[r2SCAN meta-GGA] LaNi2Ga (R-3m), Co substituting for Ni, 1 in 16: DOS near EF (about ±0.4 eV) = 0.685 states/eV per atom
[HSE06 hybrid DFT] scandium niobium germanide (ScNbGe), (001) thin film, ~7 Å thick, indexed on the ordered crystal's axes, outermost Sc replaced by La: theoretical electronic band gap = 0.00 eV
[v2-sregTM] zirconium vanadium sulfide (Zr₃VS₈) (#166), nanosheet, number of layers: 2: vacuum work function = 6.17 eV
[BLYP] intermetallic ScRhAu₂ (#119), (100) slab, 6.1 Å thick film: vacuum work function = 3.47 eV
[r2SCAN meta-GGA] Cu₂Al₂S₃Te (#5): ΔHf = -0.80 eV atom⁻¹
[DFT (PBEsol)] TlSe-type InGaTe₂ (#140), substitutional beryllium impurity at the gallium site, 1 out of 8: substitutional energy = 0.30 eV
[PET-OMat-S (machine-learned potential)] intermetallic TaNbNi₂Al₄ (#8), (010) slab, 3.8 Å thick film: surface energy γ = 1.50 J m⁻²
[MACE-MPA-0 (machine-learned potential)] intermetallic BaSr₃Pd (#221), neutral vacant palladium site, 35-atom supercell, referenced to the pure elements: E_f = 1.27 eV